Calculated properties

aluminum nitride (AlN), N self-interstitial next to Al-site Sc (N_{i}–Sc_{Al}), charge +2, spin 1/2, about Cs symmetry, nucleus: Al with 4 N at 1.85 to 1.95 Å, 4.49 Å from the atom with the most spin, mean of 2 alike by PBEsol on HSE06 geometries → ²⁷Al quadrupolar coupling constant -6.69 MHz, Voronoi spin population of the atom 0.002 electrons